* clean Cu(111), reaction HfCp2Cl2 → C10H9Cl2Hf* + H* (by C-H scission; HfCp2Cl2 = dichlorobis(cyclopentadienyl)hafnium), lateral cell area: 0.88 nm²: optB88-vdW//r²SCAN+rVV10 (remark: r2SCAN+rVV10 missed its lab check on barriers) ETS − EIS, with the adsorbed state as initial state (IS) 1.60 eV, transition-state level, with the zero of energy at the separated reactants 0.67 eV
* ion-pair production in the gas phase (e + IrCl(PF₃) → Ir(PF₃)⁺ + Cl⁻ + e): CCSD(T)//ωB97X-D3(BJ) (remark: not checked against measurements) thermochemical onset at 0 K 8.09 eV
* amorphous Ga2O3, O atom (bonded to 3 Ga; 2.89 Å from the defect) at an O vacancy (charge 0; the missing O was bonded to 3 Ga; nearest metals Ga at 1.4 Å, Ga at 1.6 Å, Ga at 2.1 Å, Ga at 3.0 Å and Ga at 3.4 Å): HSE06 on r²SCAN geometries (remark: such values missed their lab check; a learned potential made the glass) C_Q (e²qQ/h) of ¹⁷O 5.21 MHz
* ferroelectric orthorhombic (Pca2_1) Hf₀.₅Zr₀.₅O₂(001) sandwiched between short-circuited Si-terminated WSi₂(001) electrodes, 8 cation planes thick, ordered alloy, tetragonal WSi2 strained to fit the film, abrupt single-domain model, polarization counted from cubic fluorite, polarized from bottom to top, with one O moved from the film's outermost layer into the electrode at the bottom interface, one per 53 Å², neutral cell, planes counted from the interface that the polarization points away from: r²SCAN+rVV10 (remark: not checked against measurements) local density of states at the Fermi energy in cation plane 7 0.0067 per eV per cation, local density of states at the Fermi energy in cation plane 8 0.080 per eV per cation
* purple gold (AuAl₂), (110) single crystal, in-plane transport perpendicular to [11̄0], fully diffuse surface scattering (p = 0): r²SCAN + a Boltzmann size-effect model (remark: not checked against measurements; its bulk resistivity comes from a calculation that missed its lab check) film resistivity ρ at t = 5 nm, T = 295 K 12.9 μΩ cm, film resistivity ρ at t = 10 nm, T = 295 K 9.84 μΩ cm, film resistivity ρ at t = 20 nm, T = 295 K 8.06 μΩ cm
* cubic boron arsenide in No. 216, shear displacement of 1/2[11̄0] across the (111) slip plane, shuffle set: PBEsol on r²SCAN geometries (remark: not checked against measurements) unstable stacking fault energy γ_usf with relaxation only normal to the slip plane 2940 mJ/m²
* amorphous InGaZnO₄ quenched at 270 K/ps, In atom (bonded to 5 O; 3.46 Å from the defect) at an O vacancy holding one H (charge +1; as H on metal; the missing O was bonded to 2 In and 2 Zn; nearest metals Zn at 1.7 Å, Zn at 2.0 Å, In at 2.1 Å, In at 3.0 Å and In at 3.5 Å): DFT-r2SCAN (remark: not checked against measurements; a learned potential made the glass; without the cell's charged background, about 0.2 eV higher per unit of positive charge; with the core hole its sign may differ) initial-state In 1s core-level shift (CLS) from the mean In binding energy in the defect-free film -0.04 eV, defect-induced initial-state shift in the In 1s binding energy of the same atom -0.06 eV
* Ge-Si bond oxidation by CH3CO3H(aq) (SiGe under native oxide, cluster model Ge(OSiH₃)₂(SiH₃)-SiH₃), 3 additional explicit water molecules, 1 M etchant, stepwise oxidation: ωB97M-V/C-PCM//B3LYP-D4 (remark: this method missed its lab check; the change with temperature is unreliable; ωB97M-V's barriers for Ge and SiGe are far above those from measured etch rates) log10 of the Eyring rate constant per bond (s⁻¹) at 80 °C and 1 M etchant -2.1
* reaction CH3NC(CH2)NCH3* → CH3NC(CH2)NCH2* + H* on MnP-type RhSi(011): non-spin-polarized r²SCAN+rVV10//rev-vdW-DF2 in VASP (remark: the same calculation in rev-vdW-DF2 missed its lab check; these minima needn't be the lowest) ΔE‡_fwd relative to the local minimum adjoining the TS on the reactant side 1.018 eV, Ea,rev from the local minimum directly following the TS 0.179 eV
* In-Ga-Zn oxide (amorphous, 2:3:1 metal atomic ratio), random atom, pristine structure: LAK ΔSCF on r²SCAN geometries (remark: not checked against measurements; a learned potential made the glass) In 3d core-level shift (CLS) from the mean In 3d BE of the defect-free film, maximum across 4 sites 0.15 eV, In 3d XPS BE shift variability between sites (1 SD, n = 4) 0.37 eV, average O 1s binding energy shift of 16 sites with respect to the O average in the defect-free film 0.05 eV, Eb(O 1s, lowest of 16 sites) − Eb(O 1s, defect-free film mean) -0.74 eV, O 1s core-level shift (CLS) from the mean O 1s BE of the defect-free film, maximum across 16 sites 0.66 eV, O 1s XPS BE shift variability between sites (1 SD, n = 16) 0.42 eV
* Al(111)/w-Al₀.₆₇Sc₀.₃₃N(0001)/Al(111) capacitor in short circuit, 8 cation planes thick, ordered alloy with zigzag chains of the rarer cation, fcc Al strained to fit the film, abrupt single-domain model, with 1/3 N removed and 1/3 O added for each outermost cation at its top interface, polarized away from the top interface, planes counted from the interface that the polarization points away from: r²SCAN+rVV10 (remark: not checked against measurements) local density of states at the Fermi energy in cation plane 1 0.033 per eV per cation, local density of states at the Fermi energy in cation plane 2 0.0024 per eV per cation, local density of states at the Fermi energy in cation plane 3 0.00037 per eV per cation, local density of states at the Fermi energy in cation plane 4 5.7e-05 per eV per cation, local density of states at the Fermi energy in cation plane 5 0.00012 per eV per cation, local density of states at the Fermi energy in cation plane 6 0.00055 per eV per cation
* SiH₃N(CH₃)₂* on the Si-terminated hexagonal MoSi₂(101̄1) surface: rev-vdW-DF2 change in zero-point energy upon adsorption 0.05 eV, total net Bader charge summed over the adsorbate atoms 0.02 e, adsorption-induced work function shift Δφ for a surface area of 1.07 nm² per adsorbate -1.12 eV, highest harmonic vibrational frequency of the adsorbate 3020 1/cm
* HF adsorption on clean P4_2/mnm GeO₂(110), coverage 0.93 per nm², reacted: split into F (on Ge) and H (on O), 1 F-H bond opened: HSE06-D3//r²SCAN+rVV10 (remark: not checked against measurements; depends on the slab's thickness) reactive adsorption energy relative to the gas-phase molecule (negative = exothermic) -1.81 eV
* loss of one F atom from adsorbed Al(C₂H₅)F to the Al/Co-terminated CoAl(110) surface, leaving Al(C₂H₅)* and F*: r²SCAN+rVV10//rev-vdW-DF2 (remark: this method puts whole depositions too far uphill; the slab's lower magnetic state isn't used) ΔE_rxn (species adsorbed separately) 0.42 eV
* reactant complex of the gas-phase ligand exchange MoH2Cp2 + Al(CH3)2Cl → MoHCp2Cl + AlH(CH3)2, singlet state: PBE0-D3(BJ)//ωB97X-D3(BJ) (remark: not checked against measurements) enthalpy change from the free reactants at 298 K -90.3 kJ/mol
* clean Ag(111): RPBE on r²SCAN+rVV10 geometries E_vac − EF 4.24 eV